r2SCAN+rVV10 predicts that MgGa2Te4 (No. 121) has a lowest zone-centre optical mode frequency of 58 cm⁻¹ and a maximum phonon frequency ω_max at Γ (with NAC) of 273 cm⁻¹.